Simulation summary

CaAg6Si2 in P4/mmm was studied in DFT-PBEsol, where its wavenumber of the lowest-lying optical phonon at the Brillouin zone centre (negative if imaginary) equals 80.66 cm⁻¹.
Na2LiCa6N3Te3 in C2/m was studied in PET-OMat-S (machine-learned potential), where its wavenumber of the lowest-lying optical phonon at the Brillouin zone centre (negative if imaginary) equals 62.44 cm⁻¹.
Within PET-OMat-S (machine-learned potential), BaAuRhP2 in I-4m2 is found to have a wavenumber of the lowest-lying optical phonon at the Brillouin zone centre (negative if imaginary) of -40.49 cm⁻¹.
Within PET-OMat-S (machine-learned potential), AuSnSb in F-43m is found to have a wavenumber of the lowest-lying optical phonon at the Brillouin zone centre (negative if imaginary) of 78.09 cm⁻¹.
Within MACE-MPA-0 (machine-learned potential), CrCd3 in Pm-3m (remark: not the ground state) is found to have a wavenumber of the lowest-lying optical phonon at the Brillouin zone centre (negative if imaginary) of 82.59 cm⁻¹.
Within EAM (force field), Co3Ag4Cu5 in P3m1 is found to have a wavenumber of the lowest-lying optical phonon at the Brillouin zone centre (negative if imaginary) of 22.21 cm⁻¹.
LiCaBN2 in I-4m2 was studied in AM05+U, where its wavenumber of the lowest-lying optical phonon at the Brillouin zone centre (negative if imaginary) equals 114.9 cm⁻¹, its orientationally averaged electronic relative permittivity ε_r,∞ equals 3.146, its zero-frequency electronic refractive index (directional average) equals 1.774 and its birefringence n_∥ − n_⊥ relative to the optic axis equals 0.199.
TiMn2B4 in Immm was studied in PET-OMat-S (machine-learned potential), where its wavenumber of the lowest-lying optical phonon at the Brillouin zone centre (negative if imaginary) equals 210.8 cm⁻¹.
CsTlSe in P4/nmm was studied in SevenNet-0 (machine-learned potential) (remark: doubtful: it relaxed to a cell whose proportions differ from the given one's by over 8%), where its wavenumber of the lowest-lying optical phonon at the Brillouin zone centre (negative if imaginary) equals 29.79 cm⁻¹.
Within PET-OMAD-S (machine-learned potential), In2Ga5PBi6 in R3m is found to have a wavenumber of the lowest-lying optical phonon at the Brillouin zone centre (negative if imaginary) of 16.56 cm⁻¹.
Hf6CuGa2 in P-62m was studied in PET-OMat-S (machine-learned potential), where its wavenumber of the lowest-lying optical phonon at the Brillouin zone centre (negative if imaginary) equals 80.21 cm⁻¹.
CsTaF3 in P6_3/mmc was studied in PET-MAD-S 1.6 (machine-learned potential), where its wavenumber of the lowest-lying optical phonon at the Brillouin zone centre (negative if imaginary) equals -59.67 cm⁻¹.
Within DFT-r2SCAN, Na2FeC5N6H4O3 in Pnnm (-3% biaxial strain in the (001) plane) is found to have a wavenumber of the lowest-lying optical phonon at the Brillouin zone centre (negative if imaginary) of 11.48 cm⁻¹.
Within PET-OMAD-S (machine-learned potential), CdHg4Se5 in I-4 is found to have a wavenumber of the lowest-lying optical phonon at the Brillouin zone centre (negative if imaginary) of 20.58 cm⁻¹.
Within PET-OMat-S (machine-learned potential), Ti4Ir3 in R-3 is found to have a wavenumber of the lowest-lying optical phonon at the Brillouin zone centre (negative if imaginary) of 75.32 cm⁻¹.
Within HSE06+D3, C2H6Zn in P2_1/c (at 2 GPa) is found to have a wavenumber of the lowest-lying optical phonon at the Brillouin zone centre (negative if imaginary) of 63.81 cm⁻¹.
Within PET-OMAD-S (machine-learned potential), Cd6SSe3Te2 in P3m1 is found to have a wavenumber of the lowest-lying optical phonon at the Brillouin zone centre (negative if imaginary) of 32.03 cm⁻¹.
NbV4Pd5 in P4/mmm was studied in PET-OMat-S (machine-learned potential), where its wavenumber of the lowest-lying optical phonon at the Brillouin zone centre (negative if imaginary) equals 54.38 cm⁻¹.
wurtzite cadmium sulfide (+2% biaxial strain in the (10-10) plane, other dimensions held) was studied in DFT-PBEsol, where its wavenumber of the lowest-lying optical phonon at the Brillouin zone centre (negative if imaginary) equals 47.48 cm⁻¹.
RhPdIn2 in Fm-3m was studied in DFT-HSE06, where its wavenumber of the lowest-lying optical phonon at the Brillouin zone centre (negative if imaginary) equals 103.0 cm⁻¹.
Within MACE-MPA-0 (machine-learned potential), ScZrSnN in P-6m2 is found to have a wavenumber of the lowest-lying optical phonon at the Brillouin zone centre (negative if imaginary) of 60.96 cm⁻¹.
Within EAM (force field), FePt8 in I4/mmm is found to have a wavenumber of the lowest-lying optical phonon at the Brillouin zone centre (negative if imaginary) of 81.09 cm⁻¹.
nickel trialuminide in Pmmm (+0.8% biaxial strain in the (001) plane) was studied in EAM (force field), where its wavenumber of the lowest-lying optical phonon at the Brillouin zone centre (negative if imaginary) equals 148.8 cm⁻¹.
LiGe2P3 in Imm2 was studied in DFT-PBEsol, where its wavenumber of the lowest-lying optical phonon at the Brillouin zone centre (negative if imaginary) equals 64.88 cm⁻¹.
Within PET-OMat-S+D3(BJ) (machine-learned potential), C10H16N4O4 in P21/c is found to have a wavenumber of the lowest-lying optical phonon at the Brillouin zone centre (negative if imaginary) of 26.35 cm⁻¹.
TiMn4In in F-43m was studied in PET-OMat-S (machine-learned potential), where its wavenumber of the lowest-lying optical phonon at the Brillouin zone centre (negative if imaginary) equals 128.3 cm⁻¹.
Zr2Ta2NbRu in C2/m was studied in PET-OMat-S (machine-learned potential), where its wavenumber of the lowest-lying optical phonon at the Brillouin zone centre (negative if imaginary) equals 92.05 cm⁻¹.
Within PET-OMat-S (machine-learned potential), ordered CuGeS0.5Se1.5 in Cmmm is found to have a wavenumber of the lowest-lying optical phonon at the Brillouin zone centre (negative if imaginary) of -116.5 cm⁻¹.
Within PET-OMAD-S (machine-learned potential), LuWO4 in Cmmm (remark: doubtful: it relaxed to a cell whose proportions differ from the given one's by over 8%) is found to have a wavenumber of the lowest-lying optical phonon at the Brillouin zone centre (negative if imaginary) of 71.63 cm⁻¹.
Within DFT-r2SCAN, InGaAlSb3 in Cm (-1.5% uniaxial strain along [001]) is found to have a wavenumber of the lowest-lying optical phonon at the Brillouin zone centre (negative if imaginary) of 50.07 cm⁻¹.
Within PET-OMat-S (machine-learned potential), NiPdAu7 in P-31m is found to have a wavenumber of the lowest-lying optical phonon at the Brillouin zone centre (negative if imaginary) of 26.26 cm⁻¹.
Within HSE03, ordered HfGa0.5Al1.5 in R-3m is found to have a wavenumber of the lowest-lying optical phonon at the Brillouin zone centre (negative if imaginary) of 108.0 cm⁻¹.